Calculated properties

La2GeTe (space group R-3m), (10-17) surface / r2SCAN+rVV10 / surface energy per unit area 0.88 J/m2
Fe$_2$CoNi intermetallic (space group Fm$\bar{3}$m, #225), (111) facet / r²SCAN / surface energy per unit area 2.47 J/m2
CaVO$_2$ (calcium vanadium oxide) (space group R$\bar{3}$m, #166), (10$\bar{1}$4) facet / r²SCAN / surface energy per unit area 1.03 J/m2
AgZn$_2$AlSe$_4$ (silver zinc aluminum selenide) (space group I$\bar{4}$2m, #121), (101) facet / r²SCAN / surface energy per unit area 0.45 J/m2
HgGeSe (space group P2$_1$/m, #11), (100) facet / r2SCAN+rVV10 / surface energy per unit area 0.37 J/m2
CuTaSe2 (space group P63mc), (10-10) surface / r²SCAN / surface energy per unit area 0.51 J/m2
bromellite (beryllium monoxide), (10$\bar{1}$0) facet / r2SCAN+rVV10 / surface energy per unit area 1.79 J/m2
AgZn$_2$InTe$_4$ (silver zinc indium telluride) (space group I$\bar{4}$, #82), (102) facet / r2SCAN+rVV10 / surface energy per unit area 0.42 J/m2
ordered Mg$_{0.8}$Cd$_{0.2}$Zn$_3$Cu$_3$Ag (space group R$\bar{3}$m, #166), (01$\bar{1}$2) facet / r²SCAN / surface energy per unit area 1.24 J/m2
LuCu6Ta7O22 (space group C2), (112) surface / r2SCAN+U / surface energy per unit area 1.31 J/m2
Co2P (space group Fm-3m), (331) surface, no spin / PBEsol / surface energy per unit area 2.47 J/m2
HfAl$_4$C$_4$ (hafnium aluminum carbide) (space group R3m, #160), (0001) facet / r²SCAN / surface energy per unit area 1.18 J/m2
CaBi2O4 (space group C2/m), (100) surface / r²SCAN / surface energy per unit area 0.06 J/m2
TiTaReOs (space group R-3m), (11-20) surface / r²SCAN / surface energy per unit area 3.30 J/m2
ScSbS3 (space group Pnma), (001) surface / r2SCAN+D4 / surface energy per unit area 0.21 J/m2
ScZr$_4$Os$_5$ intermetallic (space group P4/m, #83), (100) facet / r²SCAN / surface energy per unit area 2.79 J/m2
Ta3Ge (space group Cmcm), (130) surface / r²SCAN / surface energy per unit area 2.32 J/m2
Nb$_{12}$RhGe$_3$ (niobium rhodium germanide) (space group Fm$\bar{3}$, #202), (100) facet / r²SCAN / surface energy per unit area 2.18 J/m2
CaYTa$_2$O$_3$N$_3$ (space group R3, #146), (10$\bar{1}$4) facet / r²SCAN / surface energy per unit area 1.57 J/m2
Si$_2$ON$_2$ (disilicon dinitride oxide) (space group Imm2, #44), (110) facet / r²SCAN / surface energy per unit area 2.22 J/m2
PbMo$_3$Te$_3$ (lead molybdenum telluride) (space group Imma, #74), (101) facet / r2SCAN+rVV10 / surface energy per unit area 0.33 J/m2
ordered Sr$_{0.5}$Ca$_{0.5}$NiH$_3$ (space group Fm$\bar{3}$m, #225), (211) facet, ISPIN = 1 / r²SCAN / surface energy per unit area 0.82 J/m2
Ir$_3$InB (iridium indium boride) (space group Pm$\bar{3}$m, #221), (100) facet / r²SCAN / surface energy per unit area 1.75 J/m2
LiYH4 (space group I41/a), (213) surface / r²SCAN / surface energy per unit area 0.70 J/m2
ordered LiTa$_{0.5}$Nb$_{0.5}$O$_3$ (space group R3, #146), (01$\bar{1}$5) facet / r²SCAN / surface energy per unit area 1.25 J/m2
B4C (space group Cm), (010) surface / r²SCAN / surface energy per unit area 3.80 J/m2
Mo$_2$TcGe (molybdenum technetium germanide) (space group P4$_2$/mmc, #131), (201) facet / PBEsol / surface energy per unit area 2.54 J/m2
Ca$_3$GaN (calcium gallium nitride) (space group Pm$\bar{3}$m, #221), (221) facet / r²SCAN / surface energy per unit area 0.79 J/m2
ZB indium monoarsenide, (100) facet / r2SCAN+rVV10 / surface energy per unit area 0.87 J/m2 [measured: InAs (F-43m): surface energy 0.43 J/m² (single crystal, (110) face, indentation)]
RbCeCuSe3 (space group Cmcm), (041) surface / r2SCAN+rVV10 (remark: perhaps lowered by a distortion) / surface energy per unit area 0.54 J/m2
Nb$_3$Ge (triniobium germanide) (space group P4$_2$/n, #86), (100) facet / r²SCAN / surface energy per unit area 2.30 J/m2
Sc$_3$Sb$_2$S (space group P$\bar{3}$m1, #164), (10$\bar{1}$2) facet / r²SCAN / surface energy per unit area 0.52 J/m2